formula, symmetry, system, functional, remark, result
Ni₂Al₃, "P3̄m1, No. 164", "isolated [21̄1̄0] nanowire with a diameter of 1.15 nm, made, 31 atoms per repeat, as Al19Ni12, 300 K, current along the wire", PBEsol on rescaled r2SCAN geometries, not checked against measurements, ballistic conductance (Fermi level shifted by -0.2 eV) 7.60 G₀; ballistic conductance (Fermi level shifted by -0.1 eV) 6.65 G₀; ballistic conductance (Fermi level shifted by +0.1 eV) 6.58 G₀; ballistic conductance (Fermi level shifted by +0.2 eV) 6.15 G₀
"thermal ALD of CuAl on Al/Cu-terminated η2-CuAl(001) (axes b < c < a) from Cu(hfac)2, then AlI3, then H2", -, "doses: 10 Pa for 2 s then 100 Pa for 10 s then 100 Pa for 10 s, with 5 s purges, hfac: hexafluoroacetylacetonate", a mean-field microkinetic model on RPBE//rev-vdW-DF2 (worse than guessing on published processes), "this model missed its lab check; the precursor already loosens a ligand as it lands; the model has no sink for the precursor's carbon, so any that stays limits growth; saturation is unsure, as dense layers rebuild the surface; no growth of CuAl, with solid C favoured; that may be false, as this functional puts deposition too far uphill", net Al growth per cycle (300 °C) -0.039 atoms/nm²; net Cu growth per cycle (300 °C) -0.033 atoms/nm²
gaseous SnMeF, -, name: fluoro(methyl)tin, binary-encounter-Bethe (BEB) theory on G0W0 levels//ωB97X-D3(BJ), not checked against measurements, electron energy at the peak of the ionization cross section 72 eV
unfunctionalized MgO(100), -, "ordered monolayer of the phosphonic acid C12H27O3P (R-PO(OH)2 → RPO3H* + H*, R = dodecyl, H* on a surface anion), 4.55 molecules per nm², 2 per cell", rev-vdW-DF2, "protons moved, so the layer isn't quite the equation's product; the molecules pull a cation off the surface, and may etch it", number of gauche bonds in the tails 0 per cell; mean number of bonds to the surface 3.5 per molecule; mean bond length from the molecule's O to the surface's Mg 2.10 Å